First-principles data

Crystal, Symmetry, System, Method, Result, observed
cadmium mercury zinc selenide (CdHgZn2Se4), No. 111, -, Stillinger-Weber (force field), lowest q = 0 optical phonon frequency ν_opt (minus sign if imaginary) 81.64 1/cm, -
Sr2Fe2OS2Cl2, I4/mmm, "+2% uniaxial strain along [001], other dimensions held", MACE-MPA-0 (machine-learned potential), lowest q = 0 optical phonon frequency ν_opt (minus sign if imaginary) -80.87 1/cm, -
Li2ScBS4, No. 82, -, PBEsol, hole effective mass (harmonic mean over directions) 2.140 mₑ; polycrystalline shear modulus in the Voigt-Reuss-Hill approximation 14.70 GPa; Hill-averaged Young's modulus 40.11 GPa; C11 63.74 GPa; C12 34.41 GPa, -
6H-SiC, P63mc, +2% biaxial strain in the (11-20) plane, PBEsol, static ε_r 10.8, "unstrained SiC (6H, P63mc): static permittivity = 10 (300 K)"
barium gold silicide (BaAu3Si), No. 107, -, SevenNet-l3i5 (machine-learned potential), C44 23.21 GPa; isotropic Poisson ratio (VRH) 0.363; longitudinal wave velocity of the polycrystalline aggregate 2.896 km/s; polycrystalline shear wave velocity 1.342 km/s; Debye temperature Θ_D from the average sound velocity 157.4 K, -
tantalum chromium ruthenium nitride (Ta4CrRu3N4), No. 107, -, PET-OMat-S (machine-learned potential), volume per atom 12.0 Å^3/atom, -
Be5Zr, P6/mmm, -, PBEsol, bulk elastic modulus 130 GPa, -
Ba2NbSnO6, Fm-3m, -, MACE-MPA-0 (machine-learned potential), longitudinal wave velocity of the polycrystalline aggregate 5.244 km/s; polycrystalline shear wave velocity 3.308 km/s; Debye temperature Θ_D from the average sound velocity 440.9 K, -